DFT results

- bare Cu(100), ordered monolayer of the carboxylic acid C19H38O2 (R-COOH → RCOO* + ½ H2, R = octadecyl): BEEF-vdW on rev-vdW-DF2 geometries (remark: this kind of calculation missed its lab check) packing density with the lowest energy per molecule (out of 3.94, 4.51 and 5.26) 4.51 molecules/nm²
- B4 zinc oxide, N_i, charge +2, spin 1/2, about Cs symmetry, nucleus: O with 4 Zn at 1.93 to 1.98 Å, 4.17 Å from the atom with the most spin, mean of 2 alike: DD-PBE0 on HSE06 geometries (remark: this charge is never the stable one; the sign means little, as η is near 1) quadrupole coupling eQVzz/h of ¹⁷O -0.38 MHz
- amorphous TiO2 with 4.1 OH per nm², reaction Si(nPr)(OMe)3 → Si(nPr)(OMe)2* + OMe* (Si(nPr)(OMe)3 = trimethoxy(propyl)silane), 1.46 nm² cell: HSE06-D3(BJ)//r2SCAN+rVV10 (remark: r2SCAN+rVV10 missed its lab check on barriers; one patch of a glass that a learned potential made) activation barrier (from the adsorbed state) 0.34 eV, transition-state energy (relative to the separated reactants) -1.15 eV
- amorphous ternary oxide containing indium and gallium in a mole ratio of 2 to 1, Ga atom (bonded to 4 O; 3.10 Å from the defect) at an O vacancy holding one H (charge +1; as H on metal; the missing O was bonded to 2 In and 1 Ga; nearest metals In at 1.9 Å, In at 2.1 Å, Ga at 2.6 Å, Ga at 3.1 Å and Ga at 3.3 Å): LAK on r2SCAN geometries (remark: such values missed their lab check; a learned potential made the glass) quadrupole coupling C_Q of ⁷¹Ga 20.7 MHz
- P42/nmc-phase ZrO2 with 3.12% O-site vacancies left uncompensated, Zr32O62 cell at its equilibrium lattice parameters: DFT (PBEsol) (remark: not checked against measurements) shortest edge of the pseudocubic cell 5.064 Å, middle edge of the pseudocubic cell 5.064 Å, longest edge of the pseudocubic cell 5.166 Å
- Ni grown pseudomorphically on fcc Co(111): DFT (PBEsol) (remark: the same calculation in r2SCAN+rVV10 missed its lab check on wetting) energy per atom to add monolayer 1 from the unstrained bulk metal (negative if it wets) -0.12 eV, energy per atom to add monolayer 2 from the unstrained bulk metal 0.02 eV, energy per atom to add monolayer 3 from the unstrained bulk metal 0.01 eV, change in surface energy from the first monolayer, against the bulk metal -0.36 J/m², binding energy per atom of the first monolayer against free atoms (positive if bound) 5.57 eV, energy per atom to bury the first monolayer under the substrate's top layer 0.16 eV
- gaseous YF2, name: yttrium difluoride: CCSD(T)//ωB97X-D3(BJ) (remark: not checked against measurements) vertical ionization energy 6.58 eV, vertical electron affinity 1.31 eV, adiabatic electron affinity 1.35 eV, anion vertical detachment energy 1.40 eV
- free-standing (111) slab of polar orthorhombic (Pca21) HfO2 with 5 cation layers, polar axis along c, 1 HF adsorbed on each surface per 45 Å² cell: LDA on r2SCAN+rVV10 geometries (remark: not checked against measurements; sensitive to the arrangement of H) vacuum level at the polarization's positive face minus that at its negative face -1.97 eV